Calculations on IrPtNiAl$_{3}$ (space group #99) with r2SCAN yield a formation energy of -0.9 eV per atom.
With PBEsol, we obtain for NiCr (space group #51) an average volume per atom of 11 Å^3/atom.
With PBEsol+DMFT, we obtain for TiCuCoAl (space group #216) (on the lattice of TiIrCoAl) a largest screened d-shell local moment in the paramagnetic phase of 0.412 μB, a largest instantaneous d-shell moment m$_{inst}$ of 1.620 μB and a mass enhancement factor of 1.417.
With PET-MAD-S 1.6 (machine-learned potential), we obtain for TaNbSi$_{4}$ (space group #8) (remark: doubtful: the cell is unstable against strain in DFT) a polycrystalline shear modulus in the Voigt-Reuss-Hill approximation of 48.01 GPa, a modulus of elasticity (Hill average) of 127.2 GPa, a Poisson's ratio ν$_{H}$ in the Hill approximation of 0.325, a longitudinal acoustic velocity (polycrystalline average) of 5.302 km/s, a polycrystalline shear wave velocity of 2.701 km/s and a Θ$_{D}$ (elastic) of 355.8 K.
Calculations on Al$_{3}$P$_{2}$As (space group #156) (+0.75% biaxial strain in the (0001) plane) with r2SCAN yield a calculated E$_{g}$ (direct) of 2.846 eV.
With HSE06, we obtain for Y$_{2}$RuNi (space group #123) a calculated band-gap energy of 0.0 eV.
Calculations on Ga2AsBi (space group I-42d) with PET-OMAD-S (machine-learned potential) (remark: without LO-TO splitting) yield a maximum zone-center phonon frequency (no LO-TO splitting) of 239 cm⁻¹.
Calculations on KLaTl$_{2}$I$_{6}$ (space group #146) with HSE06 yield a calculated band-gap energy of 4.0 eV.
Calculations on BaC$_{2}$N$_{2}$Se$_{2}$ (space group #15) with WC yield a calculated band-gap energy of 3.5 eV.
Calculations on ScIn$_{3}$Se$_{6}$ (space group #146) with M08-SO yield a calculated E$_{g}$ (direct) of 3.078 eV.
With rVV10, we obtain for P2Se3 (space group P-3m1) (on the lattice of As2Se3) a near-Fermi-level density of states (DOS, window half-width ≈ 0.2 eV) of 0.124 states/eV per atom.
With PBEsol, we obtain for Sc2CS (space group R3m) (+2% biaxial strain in the (0001) plane, other dimensions held) a strain energy per atom of 11.17 meV/atom and a mean in-plane stress σ$_{∥}$ (positive = tensile) of 6.103 GPa.
Calculations on TiNbWAl (space group #99) with PBEsol yield an electron-phonon resistivity at 300 K of 42 μΩ cm.
With r2SCAN+SOC, we obtain for Hf$_{2}$Ta$_{3}$VC$_{6}$ (space group #156) an average volume per atom of 11 Å^3/atom.
With PET-OMAD-S (machine-learned potential), we obtain for MgPtCuTl (space group #216) a lowest q = 0 optical phonon frequency ν$_{opt}$ (minus sign if imaginary) of 71.49 cm⁻¹.
With r2SCAN+SOC, we obtain for PbVO$_{2}$H (space group #123) (remark: not the ground state) a near-Fermi-level density of states (DOS, window half-width ≈ 0.2 eV) of 0.390 states/eV per atom, a largest local spin magnetic moment μ$_{spin}$ of 1.802 μB and a maximum on-site orbital magnetic moment (absolute value) of 0.007 μB.